Computed values

α-Ti2Se(010)/hexagonal Ru(10-10) interface by r2SCAN+rVV10 => work of separation 4.37 J m-2, shortest film–substrate distance 2.24 Å, work function difference (Ti2Se minus Ru) -1.18 eV
chalcopyrite CuAlTe2(001)/defect chalcopyrite ZnIn2Te4(001) interface, lattice match 3 by r2SCAN+rVV10 => work of separation 0.457 J m-2, shortest film–substrate distance 2.78 Å, interface dipole 0.666 eV
orthorhombic Y3Ge4(001)/cubic TiW(110) [bcc (110)] interface by r2SCAN+rVV10 => work of separation 2.96 J m-2, shortest film–substrate distance 2.44 Å, work function difference (Y3Ge4 minus TiW) -0.228 eV
I41/a CaWO4(112) on Fm-3m CeO2(111) by r2SCAN+rVV10 => work of separation 1.46 J m-2, shortest film–substrate distance 1.89 Å, interface dipole 1.19 eV
δ-Ni2Si(001)/α-B6O(01-12) interface by r2SCAN+rVV10 (remark: this method failed a lab check: work of separation) => work of separation 3.15 J m-2
rhombohedral KHoS2(0001)/trigonal MgI2(0001) interface by r2SCAN+rVV10 => work of separation 0.175 J m-2, shortest film–substrate distance 3.65 Å, interface dipole -0.369 eV
F-43m BeTe(100) on C2/c Ba2ZnO3(001) by r2SCAN+rVV10 => work of separation 1.62 J m-2, shortest film–substrate distance 1.46 Å, interface dipole 3.05 eV
orthorhombic Ag3PS4(010)/cubic GeTe(111) interface by r2SCAN+rVV10 => work of separation 0.395 J m-2, shortest film–substrate distance 2.57 Å, interface dipole 0.549 eV
CuPd(110)/TaN(10−11) (ε-TaN structure) stack by r2SCAN+rVV10 => work of separation 3.31 J m-2, metal–substrate work of adhesion Wa (not exceeding 2σ_metal) 3.31 J m-2, Young contact angle θY 46.0 degrees, interfacial distance 1.69 Å
Pnma NiSi(011) on Pnma Ni3B(010), fit 3 by r2SCAN+rVV10 => work of separation 4.40 J m-2, shortest film–substrate distance 2.12 Å, work function difference (NiSi minus Ni3B) -0.135 eV
cubic BP(110)/tetragonal CdZnTe2(100) [zincblende (110)] interface by r2SCAN+rVV10 => work of separation 0.842 J m-2, shortest film–substrate distance 2.34 Å, interface dipole 0.820 eV
P42/nmc Nb4O5(100) on P-6m2 WC(10-10) by r2SCAN+rVV10 => work of separation 4.06 J m-2, shortest film–substrate distance 2.00 Å, work function difference (Nb4O5 minus WC) -0.942 eV
tetragonal InGaSb2(001) [zincblende (100)]/tetragonal BaTiO3(100) interface by r2SCAN+rVV10 => work of separation 0.710 J m-2, shortest film–substrate distance 2.24 Å, interface dipole 0.278 eV
orthorhombic PbZrO3(100)/perovskite SrBiO3(010) interface by r2SCAN+rVV10 => work of separation 0.900 J m-2, shortest film–substrate distance 2.09 Å, interface dipole 0.677 eV
α-Al(110)/CsCl-type NdCd(110) interface by r2SCAN+rVV10 => work of separation 1.94 J m-2, shortest film–substrate distance 2.75 Å, work function difference (Al minus NdCd) 0.737 eV
fcc Pt(110)/orthorhombic La4O4Se3(100) interface by r2SCAN+rVV10 (remark: this method failed a lab check: work of separation) => work of separation 1.39 J m-2
cubic AlP(110)/hexagonal PbI2(0001) [4H polytype] interface, lattice match 2 by r2SCAN+rVV10 => work of separation 0.210 J m-2, shortest film–substrate distance 3.62 Å, interface dipole 0.321 eV
hexagonal NiSb(10-11)/rhombohedral RbIO3(11-20) interface by r2SCAN+rVV10 (remark: this method failed a lab check: work of separation) => work of separation 0.721 J m-2
orthorhombic Cu2GeTe3(121)/orthorhombic Al4CO4(010) interface by r2SCAN+rVV10 (remark: this method failed a lab check: work of separation) => work of separation 0.890 J m-2
tetragonal WB(112)/fcc Au(100) interface by r2SCAN+rVV10 => work of separation 2.61 J m-2, shortest film–substrate distance 2.14 Å, work function difference (WB minus Au) -0.301 eV
rhombohedral KYS2(0001)/cubic Ge(100) interface, lattice match 2 by r2SCAN+rVV10 => work of separation 0.389 J m-2, shortest film–substrate distance 3.41 Å, interface dipole -3.05 eV
orthorhombic GeSe(100)/trigonal Pr2O3(0001) interface, lattice match 2 by r2SCAN+rVV10 => work of separation 0.531 J m-2, shortest film–substrate distance 1.94 Å, interface dipole 0.658 eV
Pnma Sr2Si(001) on F-43m GaAs(100) by r2SCAN+rVV10 => work of separation 1.34 J m-2, shortest film–substrate distance 2.31 Å, interface dipole -1.99 eV
Im-3m Nb(110) on I-4 ZnGa2Se4(100) by r2SCAN+rVV10 (remark: this method failed a lab check: work of separation) => work of separation 2.06 J m-2